Simulation summary

amorphous In-Zn oxide (In:Zn = 1:3), Zn atom (bonded to 4 O; 2.68 Å from the defect) (the lower in coupling of 2 such) at interstitial H (charge +1; as a hydroxyl; nearest metals Zn at 2.5 Å, Zn at 2.5 Å, Zn at 2.5 Å, Zn at 2.6 Å and Zn at 2.7 Å); LAK on r²SCAN geometries (remark: such values missed their lab check; a learned potential made the glass; the sign means little, as η is near 1); C_Q (e²qQ/h) of ⁶⁷Zn: -17.1 MHz
amorphous InGaZnO4 (cooled at 3 K/ps), Zn atom (bonded to 4 O; 3.66 Å from the defect) at interstitial H (charge +1; as a hydroxyl; nearest metals Ga at 2.3 Å, Zn at 2.4 Å, Zn at 2.5 Å, Ga at 2.6 Å and Zn at 3.2 Å); HSE06 on r²SCAN geometries (remark: such values missed their lab check; a learned potential made the glass); C_Q (e²qQ/h) of ⁶⁷Zn: -17.5 MHz
amorphous In-Ga-Zn oxide (In:Ga:Zn = 1:3:2), Zn atom (bonded to 4 O; 3.69 Å from the defect) at an O vacancy holding one H (charge +1; as H on metal; the missing O was bonded to 1 In, 1 Ga and 2 Zn; nearest metals Ga at 1.8 Å, Zn at 1.9 Å, In at 2.4 Å, Zn at 2.6 Å and Ga at 3.6 Å); DFT-r2SCAN (remark: such values missed their lab check; a learned potential made the glass); C_Q (e²qQ/h) of ⁶⁷Zn: -22.0 MHz; EFG tensor asymmetry: 0.79
amorphous In-Zn mixed oxide with a molar In-to-Zn ratio of 1:1, Zn atom (bonded to 4 O; to 5 O without the defect; 2.62 Å from the defect) at interstitial H (charge -1; as a hydroxyl; nearest metals Zn at 2.5 Å, Zn at 2.6 Å, Zn at 2.7 Å, In at 2.8 Å and Zn at 3.0 Å); HSE06 on r²SCAN geometries (remark: such values missed their lab check; a learned potential made the glass; it may ionize in a larger cell; metals trap two of the electrons, and in HSE06 such forms are almost never as stable as charge +1; includes a lasting rearrangement of the glass); C_Q (e²qQ/h) of ⁶⁷Zn: 36.0 MHz
amorphous In-Ga-Zn oxide (In:Ga:Zn = 1:1:2), Zn atom (bonded to 3 O and 1 H; to 5 O without the defect; 1.67 Å from the defect) at an O vacancy holding one H (charge +1; as H on metal; the missing O was bonded to 1 Ga and 2 Zn; nearest metals Zn at 1.7 Å, Zn at 1.8 Å, Ga at 2.6 Å, Zn at 3.1 Å and Ga at 3.2 Å); HSE06 on r²SCAN geometries (remark: such values missed their lab check; a learned potential made the glass); C_Q (e²qQ/h) of ⁶⁷Zn: 16.0 MHz
amorphous In-Ga-Zn-O (In:Ga:Zn = 5:1:6), Zn atom (bonded to 4 O; 3.77 Å from the defect) at interstitial H (charge -1; as H on metal; nearest metals Zn at 1.7 Å, Zn at 1.8 Å, Zn at 2.7 Å, Zn at 3.1 Å and Zn at 3.2 Å); DFT-r2SCAN (remark: such values missed their lab check; a learned potential made the glass; usually not the lowest form at this charge); C_Q (e²qQ/h) of ⁶⁷Zn: 29.6 MHz; EFG tensor asymmetry: 0.57
amorphous In-Ga-Zn oxide (In:Ga:Zn = 1:3:6), Zn atom (bonded to 4 O; to 5 O without the defect; 2.25 Å from the defect) at an O vacancy holding one H (charge +1; as H on metal; the missing O was bonded to 2 Ga and 1 Zn; nearest metals Ga at 1.8 Å, Zn at 2.3 Å, Ga at 2.3 Å, Zn at 3.1 Å and Ga at 3.1 Å); LAK on r²SCAN geometries (remark: such values missed their lab check; a learned potential made the glass); C_Q (e²qQ/h) of ⁶⁷Zn: 22.3 MHz
amorphous In-Ga-Zn-O (In:Ga:Zn = 2:2:1), Zn atom (bonded to 4 O; 3.98 Å from the defect) at interstitial H (charge +1; as a hydroxyl; nearest metals Ga at 2.5 Å, In at 2.7 Å, Ga at 2.8 Å, Zn at 2.8 Å and In at 2.9 Å); LAK on r²SCAN geometries (remark: such values missed their lab check; a learned potential made the glass); C_Q (e²qQ/h) of ⁶⁷Zn: -14.8 MHz
amorphous In-Ga-Zn-O (In:Ga:Zn = 5:1:3), Zn atom (bonded to 5 O; 3.62 Å from the defect) at interstitial H (charge -1; as a hydroxyl; nearest metals In at 2.4 Å, In at 2.6 Å, In at 2.6 Å, Ga at 2.7 Å and In at 3.0 Å); HSE06 on r²SCAN geometries (remark: such values missed their lab check; a learned potential made the glass; the structure isn't a minimum in HSE06; it may ionize in a larger cell; metals trap two of the electrons, and in HSE06 such forms are almost never as stable as charge +1); C_Q (e²qQ/h) of ⁶⁷Zn: 20.0 MHz
amorphous In-Zn mixed oxide with a molar In-to-Zn ratio of 1:5, Zn atom (bonded to 4 O; 2.58 Å from the defect) at interstitial H (charge +1; as a hydroxyl; nearest metals Zn at 2.5 Å, Zn at 2.5 Å, Zn at 2.6 Å, Zn at 2.7 Å and Zn at 2.8 Å); DFT-r2SCAN (remark: such values missed their lab check; a learned potential made the glass; includes a lasting rearrangement of the glass); C_Q (e²qQ/h) of ⁶⁷Zn: 24.8 MHz; EFG tensor asymmetry: 0.56
amorphous In-Zn mixed oxide with a molar In-to-Zn ratio of 1:2, Zn atom (bonded to 3 O and 1 H; to 4 O without the defect; 1.76 Å from the defect) at an O vacancy holding one H (charge +1; as H on metal; the missing O was bonded to 1 In and 3 Zn; nearest metals Zn at 1.6 Å, Zn at 2.3 Å, In at 2.3 Å, Zn at 2.9 Å and Zn at 3.6 Å); HSE06 on r²SCAN geometries (remark: such values missed their lab check; a learned potential made the glass; includes a lasting rearrangement of the glass); C_Q (e²qQ/h) of ⁶⁷Zn: 13.2 MHz
amorphous In-Ga-Zn-O (In:Ga:Zn = 2:1:1), Zn atom (neighbours O at 1.92, 1.93, 2.01 and 2.02 Å; nearest metal Zn at 2.83 Å; 2.23 Å from the defect) at interstitial H (charge +1; as a hydroxyl; nearest metals Zn at 2.2 Å, Ga at 2.4 Å, Zn at 2.4 Å, In at 2.6 Å and In at 2.8 Å); HSE06 on r²SCAN geometries (remark: such values missed their lab check; a learned potential made the glass); C_Q (e²qQ/h) of ⁶⁷Zn: 15.8 MHz; EFG tensor asymmetry: 0.59
amorphous In-Ga-Zn oxide (In:Ga:Zn = 4:2:3), Zn atom (bonded to 4 O; 3.39 Å from the defect) at an O vacancy holding one H (charge -1; as H on metal; the missing O was bonded to 1 In, 1 Ga and 2 Zn; nearest metals Zn at 1.6 Å, In at 2.0 Å, In at 2.2 Å, Zn at 2.3 Å and Ga at 3.0 Å); DFT-r2SCAN (remark: such values missed their lab check; a learned potential made the glass; it may ionize in a larger cell; metals trap two of the electrons, and in HSE06 such forms are almost never as stable as charge +1; the sign means little, as η is near 1); C_Q (e²qQ/h) of ⁶⁷Zn: -15.0 MHz; EFG tensor asymmetry: 0.99
amorphous In-Ga-Zn-O (In:Ga:Zn = 1:1:4), Zn atom (bonded to 5 O; 2.86 Å from the defect) at interstitial H (charge -1; as a hydroxyl; nearest metals Zn at 2.5 Å, Zn at 2.6 Å, In at 2.7 Å, In at 2.8 Å and Zn at 2.9 Å); LAK on r²SCAN geometries (remark: such values missed their lab check; a learned potential made the glass; it may ionize in a larger cell; metals trap two of the electrons, and in HSE06 such forms are almost never as stable as charge +1); C_Q (e²qQ/h) of ⁶⁷Zn: -10.2 MHz
amorphous Ga-Zn mixed oxide with a molar Ga-to-Zn ratio of 1:5, Zn atom (bonded to 4 O; 3.80 Å from the defect) at interstitial H (charge -1; as a hydroxyl; nearest metals Zn at 2.4 Å, Zn at 2.4 Å, Zn at 2.4 Å, Ga at 2.9 Å and Zn at 2.9 Å); HSE06 on r²SCAN geometries (remark: such values missed their lab check; a learned potential made the glass; metals trap two of the electrons, and in HSE06 such forms are almost never as stable as charge +1); C_Q (e²qQ/h) of ⁶⁷Zn: 19.8 MHz